DFT results

diamond (Fd-3m) with B_C defects at a concentration of 1.4×10²¹ cm⁻³ (site fraction 0.781%), non-SOC calculation, ordered array of neutral impurities, host at its undoped r2SCAN lattice constants
functional: HSE06 on r2SCAN geometries
remark: this method missed its lab check
optical effective mass of the undoped host at the same hole concentration in the rigid-band approximation: 0.496 m_0
unscreened Drude plasma frequency of the pure host with equivalent rigid-band hole doping: 1.96 eV

anatase titanium dioxide, Al replacing Ti (Al_Ti), total magnetic moment 1 μB for q = 0 and 0 μB for q = -1
functional: DD-r2SCAN
remark: the same atoms are lower as another defect; the host itself traps this carrier about as well
trap level E_t − E_v (-1/0): 0.98 eV
trap depth E_c − E_t (-1/0): 2.99 eV

Si₀.₅Ge₀.₅(100)-(2×1) with one F per dimer atom, etch step F(g) → F (on its neighbour Si), with the surface's Si-Si parted (the first reaction of F• near the Ge-Si back bond of (*Ge)(*Si)(*SiF)GeF), near the site: one Si atom starts bonded to Si at 2.34, Si at 2.37, Si at 2.37, Ge at 2.40 Å, 1.22 nm² cell
functional: RPBE//r2SCAN+rVV10
remark: not checked against measurements; one random arrangement of the alloy
ΔE_rxn (separated reactants → product): -3.04 eV

amorphous Ga2O3, O atom (neighbours Ga at 1.81 Å (which has 4 O), Ga at 1.87 Å (5 O), Ga at 2.03 Å (6 O); 3.82 Å from the defect) at interstitial H (charge -1; as H on metal; nearest metals Ga at 1.6 Å, Ga at 1.8 Å, Ga at 2.8 Å, Ga at 2.8 Å and Ga at 3.0 Å)
functional: HSE06 on r2SCAN geometries
remark: such values missed their lab check; a learned potential made the glass; usually not the lowest form at this charge; includes a lasting rearrangement of the glass
¹⁷O quadrupole coupling C_Q (eQV_zz/h): 3.64 MHz
EFG tensor asymmetry: 0.55

adsorbate-free Mo(110), surface Mo atom (bonded to 10 Mo, and to 3 C and Co of the adsorbate; 0.5 Å above the adsorbate-free surface's top heavy atom) beside intact adsorbed dicobalt hexacarbonyl tert-butylacetylene, 0.65 nm⁻² coverage
functional: RPBE ΔSCF on r2SCAN+rVV10 geometries
remark: its lab check passed, but had no case like this; partly dissociated, with a bond stretched by over 18%
Mo 3d5/2 BE (vs. E_F, one-point calibration to experiment): 227.93 eV
XPS chemical shift of Mo 3d5/2 from the substrate component: 0.03 eV

amorphous InGaZnO₄ surface model (OH coverage = 6.9 nm⁻²), band of the Al-C stretch of CH3 bonded to Al (mixed with the skeletal bend at Al bonded to C and three O; rock of CH3 bonded to Al; one mode per cell) at the reacting site before the step O-AlMe(OiPr)* + H2O → O-Al(OH)(OiPr)* + CH4 (earlier: AlMe2(OiPr) monomer binds at O-H and loses Me as CH4), 1.2 nm² surface cell
functional: rev-vdW-DF2
remark: not checked against measurements; one small patch, and a learned potential made the glass
IR band intensity per simulation cell (electric field along the surface normal): 12 km/mol

the reaction CH2* → CH* + H* on Si-terminated IrSi(011) (axes b < a < c) precovered with 7.6 Si per nm², 1.57 nm² cell
functional: harmonic transition-state theory on optB88-vdW//rev-vdW-DF2
remark: the same calculation in rev-vdW-DF2 missed its lab check on clean surfaces' barriers
log10(k_1/s⁻¹), forward step, T = 200 °C: 0.0
log10(k_1/s⁻¹), forward step, T = 300 °C: 2.3
log10(k_1/s⁻¹), forward step, T = 400 °C: 4.0
log10(k_rev/s⁻¹) at 300 °C, per site at unit coverages: -2.1

α-cristobalite SiO₂(101) slab bearing 4.9 single silanols (≡Si-OH) per square nanometer of surface, band of the symmetric C-H stretch of CH3 bonded to Hf (one mode per cell) at the reacting site after the step O-H* + Hf(MeCp)2Me(OMe) → O-Hf(MeCp)2Me* + MeOH, 1.6 nm² surface cell
functional: DFT-PBEsol
remark: such values missed their lab check in r2SCAN+rVV10; the product may have lower forms
band position (harmonic approximation): 2908 cm⁻¹

tetragonal tungsten disilicide (WSi₂) (I4/mmm, tetragonal), interstitial vanadium diffusion
functional: DFT-r2SCAN
local magnetic moment on V in the most stable configuration: 0 μ_B
defect-induced volume change upon relaxation, lowest-energy state: 22.9 Å3
d_min(V-Si) in the lowest-energy configuration: 2.27 Å
d_min(V-W) in the lowest-energy configuration: 2.42 Å

amorphous indium zinc oxide with an atomic In:Zn ratio of 1:2, O atom (bonded to 3 Zn; to 1 In and 3 Zn without the defect; 3.13 Å from the defect) at interstitial H (charge -1; as H on metal; nearest metals Zn at 1.6 Å, Zn at 1.7 Å, Zn at 3.2 Å, Zn at 3.2 Å and Zn at 3.2 Å)
functional: DFT-r2SCAN
remark: not checked against measurements; a learned potential made the glass; usually not the lowest form at this charge; without the cell's charged background, about 0.2 eV higher per unit of positive charge; with the core hole its sign may differ
O 1s XPS binding energy shift (initial-state approximation) referenced to the mean of all O sites in the defect-free film: -0.36 eV
initial-state O 1s core-level binding energy shift relative to the same atom in the defect-free structure: -0.10 eV

rearranged form of amorphous HfO2 with F, then modified (added HF: 1.7 per nm²), recoil ejection of HfF5 from the surface, kick along the outward normal to the group HfF5 as a whole with ligands that it shared with its neighbours, which has 1 Hf-O and 4 F-Hf bonds to the surface and whose Hf lies 1.84 Å below the highest atom, 1.19 nm² cell at 0 K
functional: r2SCAN molecular dynamics
remark: not checked against measurements; a learned potential made the glass
estimated outward kinetic energy of the ejected HfF₄ after a recoil of 12.08 eV: 2.53 eV
estimated outward kinetic energy of the ejected HfF₄ after a recoil of 20.14 eV: 10.58 eV

O2 adsorbed on Al/Cu-terminated θ-CuAl2(101)
functional: RPBE//rev-vdW-DF2
remark: the same calculation in rev-vdW-DF2 missed its lab check; some starts fell apart, so it may be short-lived
adsorption energy ΔE_ads (exothermic negative): -2.34 eV
formation energy (reference species: H₂O(g), H₂(g)): 2.39 eV